Calculated properties

| crystal | symmetry | experiment | functional | formation energy per atom [eV per atom] |
|---|---|---|---|---|
| ZnO2 | Pa-3 | formation enthalpy -300 kJ/mol | r²SCAN | -0.89 |